Calculated properties

crystal; system; method; remark; result
N2H4 on β-Si3N4(0001) with 6.0 F and 6.0 NH per nm²; intact molecule, surface coverage 0.67 nm^-2; HSE06-D3//r2SCAN+rVV10; not checked against measurements; adsorption energy (negative if bound) -0.54 eV
Al(CH3CH(CH2)CH3)2(dmap) adsorbed on Al-terminated θ-CuAl2(001); dmap: 1-dimethylamino-2-propoxide; rev-vdW-DF2; this method missed its lab check; "adsorption energy (negative if bound) -1.75 eV; formation energy (against Al(s), CH4(g), H2O(g), NH3(g) and H2(g)) 6.33 eV"
monomeric TMA on silicon(100)-(2×1) with one Cl atom on each dimer atom; intact molecule, surface coverage 0.85 nm^-2; RPA@PBEsol//r2SCAN+rVV10; "not checked against measurements; counts from the monomer, though the vapour can be largely dimers; at best metastable, as a reacted form is lower in r2SCAN+rVV10"; adsorption energy (negative if bound) -0.28 eV
Ru(EtCp)(dmpd) adsorbed on Ru(0001) precovered with 5.0 O per nm²; 1.59 nm² cell, dmpd: 2,4-dimethylpentadienyl; r2SCAN+rVV10//rev-vdW-DF2; the same calculation in rev-vdW-DF2 missed its lab check on clean surfaces; "adsorption energy (negative if bound) -1.89 eV; change in adsorption energy from the clean surface (positive if weaker) 0.04 eV"
HF adsorbed on Mo(321) precovered with 10.8 F per nm²; 1.11 nm² cell; rev-vdW-DF2; this method missed its lab check on clean surfaces; adsorption energy (negative if bound) -0.24 eV
EtSH adsorbed on fluorinated α-Al2O3(0001), with 15.3 bridging F per nm²; coverage 0.73 per nm², intact; rev-vdW-DF2//r2SCAN+rVV10; not checked against measurements; adsorption energy (negative if bound) -0.25 eV
benzene adsorbed on amorphous SiO2 with 2.1 OSiMe3 and 2.1 OH per nm²; intact molecule, surface coverage 0.69 nm^-2; HSE06-D3//r2SCAN+rVV10; "not checked against measurements; one small patch, and a learned potential made the glass; the surface is metastable, as it has a lower form"; adsorption energy (negative if bound) -0.53 eV
NH2 on an initially clean (100) surface of TiN; intact molecule, surface coverage 0.86 nm^-2; vdW-DF2; the same calculation in r2SCAN+rVV10 missed its lab check; adsorption energy (negative if bound) -2.85 eV
CoCp2 adsorbed on hydroxylated monoclinic HfO2(-111), with 2.3 terminal OH, 2.3 bridging OH and 2.3 H2O per nm²; intact molecule, surface coverage 0.76 nm^-2; RPBE-D3//r2SCAN+rVV10; not checked against measurements; adsorption energy (negative if bound) -0.69 eV
SiMe2Cl2 adsorbed on a free monolayer of MoS2; intact molecule, surface coverage 0.72 nm^-2; r2SCAN+rVV10; not checked against measurements; adsorption energy (negative if bound) -0.38 eV
EtSH adsorbed on fluorinated monoclinic ZrO2(-111), with 18.0 F per nm²; intact molecule, surface coverage 0.75 nm^-2; r2SCAN+rVV10; "not checked against measurements; the surface is metastable, as it has a lower form; a bond of the surface opens"; adsorption energy (negative if bound) -0.93 eV
HfCl4 adsorbed on fluorinated wurtzite ZnO(10-10), with 11.9 F per nm²; coverage 0.75 per nm², intact; ωB97M-V//r2SCAN+rVV10; "not checked against measurements; the surface is metastable, as it has a lower form; at best metastable, as a reacted form is lower in r2SCAN+rVV10; a bond of the surface opens"; adsorption energy (negative if bound) -2.48 eV